Cs2Mg2CuAgSe4 in C2/m
functional: DFT-LDA
remark: doubtful: the cell and its end members may not have kept one structure
energy relative to the composition-weighted average of CsMgCuSe₂ and CsMgAgSe₂ in their Cmme forms: -0.884 meV per atom